Calculated properties

At the DFT-LDA level, wurtzite GaN with Mg on 25% of the cation sites and Hf on 25% of the cation sites (stress-free, one quasi-random Ga24Mg12Hf12N48 cell) (remark: not checked against measurements) shows a longitudinal sound speed along c at open circuit of 5.77 km/s.
At the r2SCAN meta-GGA level, wz-GaN:Mg,Hf with 16.7% Mg and 16.7% Hf as percentages of all cation sites ((0001) film, +2% epitaxial strain, one Ga32Mg8Hf8N48 SQS supercell) (remark: not checked against measurements) shows a longitudinal sound speed along c at open circuit of 6.29 km/s.
At the DFT-LDA level, indium-doped wurtzite AlN (8.33% of cation sites) ((0001) film, 0% epitaxial strain, one Al44In4N48 SQS supercell) (remark: not checked against measurements) shows a longitudinal sound speed along c at open circuit of 10.14 km/s.
According to r2SCAN meta-GGA, wurtzite AlN:Hf with 6.25% cation-site substitution and 2.08% of cation sites vacant for charge compensation ((0001) film, 0% epitaxial strain, one Al44Hf3N48 SQS supercell) (remark: not checked against measurements) has a longitudinal sound speed along c at open circuit of 9.62 km/s.